Simulation summary

When neutral V<sub>Ga</sub> in Mg<sub>3</sub>Ag<sub>7</sub>Ga<sub>2</sub> (space group I4/mmm, no. 139) (simulation box of 24 atoms) is calculated with r²SCAN, the density of states N(E) averaged over approximately E<sub>F</sub> ± 0.4 eV is 0.273 states/eV per atom. We ran r2SCAN+D3(BJ) on Ge<sub>C</sub> in MAX-phase Nb<sub>2</sub>GaC (1 out of 8) and found that its density of states N(E) averaged over approximately E<sub>F</sub> ± 0.4 eV is 0.431 states/eV per atom. When Li<sub>Sn</sub> in alpha-Sn (1 out of 32) is calculated with r²SCAN, the density of states N(E) averaged over approximately E<sub>F</sub> ± 0.4 eV is 0.270 states/eV per atom. When RhCu<sub>8</sub> (space group I4/mmm, no. 139) is calculated with TM, the density of states N(E) averaged over approximately E<sub>F</sub> ± 0.4 eV is 0.481 states/eV per atom.